Simulation summary

compound; symmetry; method; total magnetization excluding the 4f moments of dysprosium [μB per formula unit]
AgDyEuS3; C2/m; r2SCAN; 0.00